Formula  Space group  Method  E_form [eV atom⁻¹]  measured
Th2Os2In  P4/mbm  r2SCAN meta-GGA  -0.28  -
rock-salt CdTe  -  r²SCAN+rVV10  -0.40  CdTe (F-43m): formation enthalpy -99.6 kJ/mol (298 K)
P3O5F3  Cm  r²SCAN+D4  -2.25  -
MnSiF6  P312  r²SCANh  -3.32  -
MnCr2NbO8  Imm2  r²SCAN+U  -2.33  -
Rb2Cd2Br5Cl  P4/m  GGA-PBEsol  -1.25  -
Co2NiGa martensite  -  r2SCAN meta-GGA  -0.11  -
K3Nb(O2)4  I-42m  r²SCAN+rVV10  -1.58  -
Mn2Ir4AlGe  P4/mmm  r2SCAN meta-GGA  -0.56  -
La3FeSb6  Cmme  r2SCAN meta-GGA  -0.88  -
YbLu2O4  Fd-3m  r²SCANh  -3.65  -
Zn3W5N8  R3m  r2SCAN meta-GGA  -0.24  -
Rb2HfF6  P-3m1  r²SCAN+rVV10  -3.74  -
Rb2K2RhO4  C2/m  r2SCAN meta-GGA  -1.30  -
CsKP4O11  C2  r2SCAN meta-GGA  -2.26  -
La5Pd2Pb  I4/mcm  r2SCAN meta-GGA  -0.66  -
NbCo2Be  Fm-3m  r2SCAN meta-GGA  -0.18  -
MgAgAs  F-43m  HSE06 hybrid DFT  -0.41  -
Sr6La2NiC  P-3m1  r2SCAN meta-GGA  -0.05  -
NaTlMg2F6  P4/mmm  r2SCAN meta-GGA  -3.26  -
Na3V3O8  P-3m1  r²SCAN+U  -2.38  -
Ba2BeP2  Ibam  r²SCAN+rVV10  -1.08  -
LiCuB2Se4  I-4  HSE06 hybrid DFT  -0.44  -
Rb3Bi2Br9  P-3m1  GGA-PBE  -1.22  -